Calculated properties

Task: estimate the r2SCAN result for CaRbAsO$_4$ (Cmcm).
Answer: calculated direct gap E$_g$^dir 4.41 eV